DFT results

ZrNb₂CN₂ (I4mm)
functional: r2SCAN+SOC
theoretical band gap: 0.00 eV

Sc₅InN₆ (Pmmm)
functional: SevenNet-0 (machine-learned potential)
bulk modulus: 187 GPa

RuCu2Ag (F-43m)
functional: PET-OMat-S (machine-learned potential)
formation energy: 0.50 eV per atom

Y₂RuMg (P4/mmm)
functional: GGA-PBEsol
resistivity times mean free path, ρλ (mean over directions): 16.19 10⁻¹⁶ Ω m²
resistivity times mean free path, ρλ (in the basal plane): 18.77 10⁻¹⁶ Ω m²
resistivity times mean free path, ρλ (along c): 12.70 10⁻¹⁶ Ω m²
Poisson's ratio (Hill average): 0.301
longitudinal speed of sound in a polycrystal: 4.139 km/s
transverse speed of sound in a polycrystal: 2.209 km/s

CoTiO₃ (cobalt metatitanate) (R3̄)
functional: r²SCAN
formation energy: -2.48 eV per atom
observed: formation enthalpy -291.5 kcal/mol (298 K)

KLiTa₂O₆ (Fm3̄m)
functional: r²SCAN
remark: doubtful
hole mass (harmonic mean over directions): 1.548 m_e

AgAlTe₂ (silver aluminium telluride) (P3m1)
functional: HSE03
theoretical band gap: 0.39 eV
observed: AgAlTe2 (I-42d): band gap 2.27 eV

rutile VO2 (P42/mnm), at 5 GPa
functional: HSE12s
remark: doubtful
theoretical band gap: 0.97 eV
observed: VO2 (monoclinic, P21/c) at ambient pressure: optical gap 0.62 eV (semiconducting phase, just below the 340 K transition, optical measurements)

B₂Cl₃I₃ (Pm), under 3 GPa
functional: HSE06+D3
longest distance from Cl to its first shell of neighbours: 1.730 Å
change in volume: -27.39 %

Ga₃AlNAs₃ (Pm)
functional: PET-MAD-S 1.6 (machine-learned potential)
formation energy: -0.39 eV per atom

ZrPt2Se5Te (Cm)
functional: optB88-vdW
formation energy: -0.61 eV per atom

Cu₄SO₃ (I4̄2m)
functional: r2SCAN+D4
volume: 12.2 Å³ per atom

Sc₂SbBi (P6₃/mmc)
functional: r2SCAN+SOC
volume: 26.5 Å³ per atom

Ag₂AlBSe₄ (I4̄)
functional: r²SCAN
remark: doubtful: the cell and its end members may not have kept one structure
energy of mixing from AgAlSe2 and AgBSe2 in the I-42d structure: 8.875 meV/atom

Cu₃AlNi₂ (P3m1), in the Ru₃AlNi₂ lattice
functional: r2SCAN+rVV10
density of states within about 0.2 eV of the Fermi level: 0.592 states/eV per atom
spin polarisation near the Fermi level: -33.88 %
largest spin moment on one atom: 0.890 μB

Nb₅VIn₂ (I4/mmm)
functional: LDA
volume: 17.6 Å³ per atom